Fe5Ge [P-3m1] by DFT-r2SCAN → shear modulus G 45.7 GPa, tensile modulus 125 GPa, Poisson's ratio 0.37, density 8.14 g/cc, modulus of hydrostatic compression 164 GPa, Ranganathan–Ostoja-Starzewski anisotropy index 15
tetragonal Al2 Hf1 Sc1 [No. 123] by DFT-r2SCAN → ρ × λ (worst axis) 14.5 ×10⁻¹⁶ Ω m²